Calculations on Y2Ni3Rh (R-3m) with r2SCAN meta-GGA yield a mean Bader charge (Y) of 1.53 e, a mean Bader charge (Ni) of -0.62 e and a mean Bader charge (Rh) of -1.20 e.

Calculations on cobalt sulfoantimonide (P213) with r2SCAN meta-GGA yield a mean Bader charge (Co) of 0.22 e, a mean Bader charge (Sb) of 0.59 e and a mean Bader charge (S) of -0.80 e.

Calculations on Na2CuSe2 (Cmc21) with r2SCAN meta-GGA yield a mean Bader charge (Na) of 0.85 e, a mean Bader charge (Cu) of 0.41 e and a mean Bader charge (Se) of -1.05 e.

Calculations on Pd3Au3In (R-3m) with r2SCAN meta-GGA yield a mean Bader charge (Pd) of -0.09 e, a mean Bader charge (Au) of -0.20 e and a mean Bader charge (In) of 0.86 e.

With r2SCAN+rVV10, we obtain for C13H12N2O2 (Cc) a mean Bader charge (C) of 0.29 e, a mean Bader charge (H) of 0.11 e, a mean Bader charge (O) of -1.23 e and a mean Bader charge (N) of -1.30 e.

With r2SCAN+rVV10, we obtain for SnSb2Te4 (Cmcm) a mean Bader charge (Sn) of 0.70 e, a mean Bader charge (Sb) of 0.63 e and a mean Bader charge (Te) of -0.49 e.

With r2SCAN meta-GGA, we obtain for LaSc2In2 (P4/mbm) a mean Bader charge (La) of 0.91 e, a mean Bader charge (Sc) of 1.26 e and a mean Bader charge (In) of -1.72 e.

Calculations on CoCr2Se4 (Fd-3m) with r2SCAN meta-GGA yield a mean Bader charge (Co) of 0.83 e, a mean Bader charge (Cr) of 1.28 e and a mean Bader charge (Se) of -0.85 e.

Calculations on Ce2Fe17H3 (R-3m) with r2SCAN meta-GGA yield a mean Bader charge (Ce) of 1.45 e, a mean Bader charge (Fe) of -0.08 e and a mean Bader charge (H) of -0.50 e.

Calculations on Ti6GaAl (P-6m2) with r2SCAN meta-GGA yield a mean Bader charge (Ti) of 0.51 e, a mean Bader charge (Ga) of -1.64 e and a mean Bader charge (Al) of -1.40 e.

With r2SCAN meta-GGA, we obtain for Li3MnPtO6 (C2) a mean Bader charge (Li) of 0.91 e, a mean Bader charge (Mn) of 1.97 e, a mean Bader charge (Pt) of 1.73 e and a mean Bader charge (O) of -1.07 e.

Calculations on V4MoRu (P4/mmm) with r2SCAN meta-GGA yield a mean Bader charge (V) of 0.51 e, a mean Bader charge (Mo) of -0.72 e and a mean Bader charge (Ru) of -1.31 e.

Calculations on ScCuIn (Pmma) with r2SCAN meta-GGA yield a mean Bader charge (Sc) of 1.51 e, a mean Bader charge (Cu) of -1.05 e and a mean Bader charge (In) of -0.47 e.

With r2SCAN meta-GGA, we obtain for Sc4CuAl3 (P4/mmm) a mean Bader charge (Sc) of 1.34 e, a mean Bader charge (Cu) of -1.45 e and a mean Bader charge (Al) of -1.31 e.

With r2SCAN+U, we obtain for RbTiF4 (Cmcm) a mean Bader charge (Rb) of 0.92 e, a mean Bader charge (Ti) of 2.22 e and a mean Bader charge (F) of -0.79 e.

With r2SCAN meta-GGA, we obtain for BaIr2Zn5 (Immm) a mean Bader charge (Ba) of 1.31 e, a mean Bader charge (Ir) of -1.31 e and a mean Bader charge (Zn) of 0.26 e.